* monoclinic HfO₂ [P2₁/c, No. 14], C–Ta complex (C_{O}–Ta_{Hf}), O site (3 × Hf, 2.04–2.14 Å), q = +3: r2SCAN Q_O (Bader, single atom at r = 1.5 Å from the defect centre) -1.16 e, Q_O (Bader, single atom at r = 1.7 Å from the defect centre) -1.19 e, Q_O (Bader, single atom at r = 2.3 Å from the defect centre) -1.33 e, Q_O (Bader, single atom at r = 2.4 Å from the defect centre) -1.31 e, Q_O (Bader, single atom at r = 2.6 Å from the defect centre) -1.30 e, Q_O (Bader, single atom at r = 2.8 Å from the defect centre) -1.32 e